Simulation summary

aqueous-phase attack of H2O on the oxide of SiGe (modeled by the Ge(OH)$_3$-OSi(OH)$_3$ cluster) with rupture of the Ge–O bond, extra explicit H2O: 3, medium: pure water, mechanism: associative by ωB97M-V/C-PCM//B3LYP-D4 (remark: this method missed its lab check; in ωB97M-V/SMD it lies below a neighboring minimum, so is no barrier from that side) → Gibbs free energy of the first transition state (Ge-O bond formation) relative to the separated reactants at 25 °C 15.4 kJ mol⁻¹, Gibbs energy ΔG at 25 °C of transition state 2 (2 hydrogen transfers) referenced to infinitely separated reactants 51.0 kJ mol⁻¹, relative Gibbs energy of the third transition state (hydrogen transfer, 25 °C, separated reactants = 0) 47.4 kJ mol⁻¹
cleavage of the Ge–Sn bond by HF in water for the GeF$_3$-SnH$_3$ cluster model of GeSn, 3 additional explicit water molecules, 1 M etchant, associative mechanism by ωB97M-V/C-PCM//B3LYP-D4 (remark: this method missed its lab check; no saddle was found, so a constrained structure stands in for it; in ωB97M-V/SMD it lies below a neighboring minimum, so is no barrier from that side) → Gibbs free energy of the first transition state (Ge-O bond formation) relative to the separated reactants at 25 °C 35.1 kJ mol⁻¹